Q: What does DFT-HSE06 give for Bi1 Mn1 O6 Sn1 (No. 7)?
A: The theoretical smallest direct band-gap energy Eg,dir is 1.52 eV.

Q: What does DFT-HSE06 give for ZrF₄·3H₂O (No. 2)?
A: The theoretical smallest direct band-gap energy Eg,dir is 7.73 eV and the theoretical energy gap including spin-orbit interaction is 7.65 eV.

Task: estimate the DFT-HSE06 result for Rb2PdCl3F (Amm2).
Answer: theoretical smallest direct band-gap energy Eg,dir 3.23 eV and theoretical energy gap including spin-orbit interaction 3.18 eV

Q: What does DFT-HSE06 give for La2SiAt2 (P-3m1)?
A: The theoretical smallest direct band-gap energy Eg,dir is 0.68 eV, the theoretical energy gap including spin-orbit interaction is 0.29 eV and the theoretical minimum direct band gap with spin-orbit coupling is 0.62 eV.

Task: estimate the DFT-HSE06 result for Na5P3O10 (C2/c).
Answer: theoretical smallest direct band-gap energy Eg,dir 6.65 eV and theoretical energy gap including spin-orbit interaction 6.57 eV

Q: What does DFT-HSE06 give for La5 Mo2 O12 (No. 1)?
A: The theoretical smallest direct band-gap energy Eg,dir is 1.82 eV.

Q: What does DFT-HSE06 give for Na4CaH6 (Cmcm)?
A: The theoretical smallest direct band-gap energy Eg,dir is 4.34 eV and the theoretical energy gap including spin-orbit interaction is 4.14 eV.

Task: estimate the DFT-HSE06 result for Am1 I4 La1 (No. 15).
Answer: theoretical smallest direct band-gap energy Eg,dir 0.55 eV

Task: estimate the DFT-HSE06 result for Na2TlScBr6 (R3).
Answer: theoretical smallest direct band-gap energy Eg,dir 4.08 eV, theoretical energy gap including spin-orbit interaction 3.88 eV and theoretical minimum direct band gap with spin-orbit coupling 3.96 eV

Q: What does DFT-HSE06 give for C₅H₁₃Cl₃N₂Zn (No. 4)?
A: The theoretical smallest direct band-gap energy Eg,dir is 6.76 eV and the theoretical energy gap including spin-orbit interaction is 6.70 eV.

Task: estimate the DFT-HSE06 result for Cl4 Nb1 (No. 12).
Answer: theoretical smallest direct band-gap energy Eg,dir 2.05 eV and theoretical energy gap including spin-orbit interaction 2.01 eV

Task: estimate the DFT-HSE06 result for Li1 Sr2 Te4 Y1 (No. 10).
Answer: theoretical smallest direct band-gap energy Eg,dir 1.53 eV, theoretical energy gap including spin-orbit interaction 1.23 eV and theoretical minimum direct band gap with spin-orbit coupling 1.23 eV

Q: What does DFT-HSE06 give for C₃H₁₀BaNO₉P₃ (No. 2)?
A: The theoretical smallest direct band-gap energy Eg,dir is 7.68 eV and the theoretical energy gap including spin-orbit interaction is 7.67 eV.

Q: What does DFT-HSE06 give for Rb2LiAlH6 (P-3m1)?
A: The theoretical smallest direct band-gap energy Eg,dir is 3.70 eV and the theoretical energy gap including spin-orbit interaction is 3.55 eV.

Q: What does DFT-HSE06 give for C₂H₁₄Mn₂N₂O₁₀P₂ (No. 1)?
A: The theoretical smallest direct band-gap energy Eg,dir is 5.21 eV.

Q: What does r2SCAN+rVV10 give for K2 Mg1 Te4 Th1 (No. 10)?
A: The theoretical smallest direct band-gap energy Eg,dir is 1.56 eV and the theoretical energy gap including spin-orbit interaction is 1.39 eV.